DFT results

Crystal & Functional & Remark & Jump rate per path along the easiest diffusion direction at 25 °C [s⁻¹] & Jump rate per path along the easiest diffusion direction at 100 °C [s⁻¹] & Jump rate per path along the easiest diffusion direction at 250 °C [s⁻¹] & Jump rate per path along the easiest diffusion direction at 400 °C [s⁻¹] \\
\hline
single Mo adatom on Si-substituted Ru(0001) (Si in 1/4 of the top layer) & transition-state theory on r2SCAN+rVV10 with PBEsol's prefactor & not checked against measurements; the slab's magnetism may be an artefact; the added element's arrangement is assumed & 630 & 58000 & 1e+07 & 1.8e+08 \\